{"compound": "orthorhombic Ca4PtGe3", "space_group": "Pmm2, #25", "method": "r2SCAN meta-GGA", "Pt–Ge nearest-neighbor distance [Å]": 2.47, "shortest Ge–Ge bond length [Å]": 2.58, "Ca–Ge nearest-neighbor distance [Å]": 3.08, "Ca–Pt nearest-neighbor distance [Å]": 3.09}
{"compound": "monoclinic Hf4Zr3N8", "space_group": "C2/m, #12", "method": "r2SCAN meta-GGA", "Hf–N nearest-neighbor distance [Å]": 2.17, "Zr–N nearest-neighbor distance [Å]": 2.26}
{"compound": "CuZnGa", "space_group": "F-43m", "method": "r2SCAN meta-GGA", "Cu–Ga nearest-neighbor distance [Å]": 2.47, "Cu–Zn nearest-neighbor distance [Å]": 2.47}
{"compound": "tetragonal RhZn2Al", "space_group": "I-4m2, #119", "method": "r2SCAN meta-GGA", "Rh–Zn nearest-neighbor distance [Å]": 2.64, "Zn–Al nearest-neighbor distance [Å]": 2.64}
{"compound": "monoclinic Tl(H2)(SeH)", "space_group": "P2_1/c, #14", "method": "r2SCAN+rVV10", "shortest H–H bond length [Å]": 0.75, "H–Se nearest-neighbor distance [Å]": 1.47, "Tl–Se nearest-neighbor distance [Å]": 3.09}
{"compound": "PbNi(SeO3)2", "space_group": "Pnma", "method": "r2SCAN+U", "Se–O nearest-neighbor distance [Å]": 1.66, "Ni–O nearest-neighbor distance [Å]": 2.02, "Pb–O nearest-neighbor distance [Å]": 2.54}
{"compound": "orthorhombic RbAgCdSe2", "space_group": "Cmme, #67", "method": "r2SCAN+rVV10", "Ag–Se nearest-neighbor distance [Å]": 2.47, "Cd–Se nearest-neighbor distance [Å]": 2.70, "Rb–Se nearest-neighbor distance [Å]": 3.55}
{"compound": "triclinic SeAtCl", "space_group": "P1, #1", "method": "r2SCAN+rVV10", "Se–Cl nearest-neighbor distance [Å]": 2.20, "shortest Se–Se bond length [Å]": 2.39, "Se–At nearest-neighbor distance [Å]": 2.70, "At–Cl nearest-neighbor distance [Å]": 2.83}
{"compound": "monoclinic MnPt2Se6", "space_group": "C2/m, #12", "method": "r2SCAN+rVV10", "Mn–Se nearest-neighbor distance [Å]": 2.49, "Pt–Se nearest-neighbor distance [Å]": 2.50}
{"compound": "monoclinic K3PmCl6", "space_group": "P2_1/c, #14", "method": "r2SCAN+rVV10", "Pm–Cl nearest-neighbor distance [Å]": 2.71, "K–Cl nearest-neighbor distance [Å]": 3.02}
{"compound": "triclinic KAu2UI8", "space_group": "P-1, #2", "method": "r2SCAN+rVV10", "Au–I nearest-neighbor distance [Å]": 2.61, "U–I nearest-neighbor distance [Å]": 2.93, "K–I nearest-neighbor distance [Å]": 3.39}
{"compound": "hexagonal Ta3CrB8", "space_group": "P6/mmm, #191", "method": "r2SCAN meta-GGA", "shortest B–B bond length [Å]": 1.77, "Cr–B nearest-neighbor distance [Å]": 2.33, "Ta–B nearest-neighbor distance [Å]": 2.41}
{"compound": "triclinic C10H10O4", "space_group": "P-1, #2", "method": "r2SCAN+rVV10", "C–H nearest-neighbor distance [Å]": 1.08, "C–O nearest-neighbor distance [Å]": 1.22, "shortest C–C bond length [Å]": 1.39}
{"compound": "cubic Laves phase LuCo2", "space_group": "Fd-3m, #227", "method": "r2SCAN meta-GGA", "shortest Co–Co bond length [Å]": 2.49, "Lu–Co nearest-neighbor distance [Å]": 2.92}
{"compound": "orthorhombic YAgSeS", "space_group": "Cmm2, #35", "method": "r2SCAN meta-GGA", "Ag–S nearest-neighbor distance [Å]": 2.64, "Ag–Se nearest-neighbor distance [Å]": 2.69, "Y–S nearest-neighbor distance [Å]": 2.76}
{"compound": "CsRh2As2", "space_group": "I4/mmm", "method": "r2SCAN meta-GGA", "Rh–As nearest-neighbor distance [Å]": 2.42, "Cs–As nearest-neighbor distance [Å]": 3.69}
{"compound": "YCuGa2", "space_group": "R-3m", "method": "r2SCAN meta-GGA", "Cu–Ga nearest-neighbor distance [Å]": 2.47, "Y–Ga nearest-neighbor distance [Å]": 3.00}
{"compound": "monoclinic V3Mo6Cr2", "space_group": "C2/m, #12", "method": "r2SCAN meta-GGA", "shortest Cr–Cr bond length [Å]": 2.50, "V–Mo nearest-neighbor distance [Å]": 2.60, "shortest Mo–Mo bond length [Å]": 2.65}
{"compound": "C6H4O2NBr", "space_group": "P-1", "method": "r2SCAN+rVV10", "C–H nearest-neighbor distance [Å]": 1.08, "O–N nearest-neighbor distance [Å]": 1.23, "shortest C–C bond length [Å]": 1.38, "C–Br nearest-neighbor distance [Å]": 1.89}
{"compound": "BaSiF6", "space_group": "Fm-3m", "method": "r2SCAN meta-GGA", "Si–F nearest-neighbor distance [Å]": 1.69, "Ba–F nearest-neighbor distance [Å]": 2.59}
{"compound": "orthorhombic Cs2ZnSe2", "space_group": "Ibam, #72", "method": "r2SCAN+rVV10", "Zn–Se nearest-neighbor distance [Å]": 2.50, "Cs–Se nearest-neighbor distance [Å]": 3.58}
{"compound": "Cs6HgCl8", "space_group": "R-3", "method": "r2SCAN+rVV10", "Hg–Cl nearest-neighbor distance [Å]": 2.72, "Cs–Cl nearest-neighbor distance [Å]": 3.39}
{"compound": "monoclinic C2H14B2N2", "space_group": "P2_1/c, #14", "method": "r2SCAN+rVV10", "H–N nearest-neighbor distance [Å]": 1.02, "C–H nearest-neighbor distance [Å]": 1.09, "H–B nearest-neighbor distance [Å]": 1.21}
{"compound": "trigonal La2Rh3PtIn2", "space_group": "P3m1, #156", "method": "r2SCAN meta-GGA", "Rh–In nearest-neighbor distance [Å]": 2.73, "Pt–In nearest-neighbor distance [Å]": 2.75, "La–Rh nearest-neighbor distance [Å]": 3.02}
{"compound": "tetragonal YMg2Cu4", "space_group": "I4/mmm, #139", "method": "r2SCAN meta-GGA", "shortest Cu–Cu bond length [Å]": 2.43, "shortest Mg–Mg bond length [Å]": 2.66, "Y–Cu nearest-neighbor distance [Å]": 2.92}
{"compound": "Sc2RuGe", "space_group": "P4/mmm", "method": "r2SCAN meta-GGA", "Sc–Ru nearest-neighbor distance [Å]": 2.79, "Sc–Ge nearest-neighbor distance [Å]": 2.88}
{"compound": "trigonal Ti6N", "space_group": "P-31m, #162", "method": "r2SCAN meta-GGA", "Ti–N nearest-neighbor distance [Å]": 2.08}
{"compound": "orthorhombic Sc2In3", "space_group": "Fdd2, #43", "method": "r2SCAN meta-GGA", "Sc–In nearest-neighbor distance [Å]": 3.02, "shortest In–In bond length [Å]": 3.03}
{"compound": "HfVFe4", "space_group": "F-43m", "method": "r2SCAN meta-GGA", "shortest Fe–Fe bond length [Å]": 2.43, "Hf–Fe nearest-neighbor distance [Å]": 2.86, "V–Fe nearest-neighbor distance [Å]": 2.86}
{"compound": "monoclinic Ti8Ta2Nb", "space_group": "C2/m, #12", "method": "r2SCAN meta-GGA", "shortest Ti–Ti bond length [Å]": 2.74, "Ti–Ta nearest-neighbor distance [Å]": 2.76, "Ti–Nb nearest-neighbor distance [Å]": 2.77}
{"compound": "tetragonal Fe11Co5", "space_group": "P4/mmm, #123", "method": "r2SCAN meta-GGA", "Fe–Co nearest-neighbor distance [Å]": 2.45, "shortest Fe–Fe bond length [Å]": 2.45}
{"compound": "hexagonal Sc3ZnGa3Ge2", "space_group": "P-62m, #189", "method": "r2SCAN meta-GGA", "Zn–Ga nearest-neighbor distance [Å]": 2.60, "Ga–Ge nearest-neighbor distance [Å]": 2.61, "Sc–Zn nearest-neighbor distance [Å]": 2.72}